We ran r2SCAN molecular dynamics on the recoil ejection of Al from the surface of AlN (10-10) bearing one F on every topmost Al atom and one H on every topmost N atom (kick along the outward normal to the Al atom, which has 4 Al-N bonds to the surface and lies 2.45 Å below the highest atom, 0.93 nm² cell at 0 K, one trajectory after a recoil of 23.61 eV) and found that its restoring force on the aluminum atom at t = 91.17 fs is 0.36 eV/Å.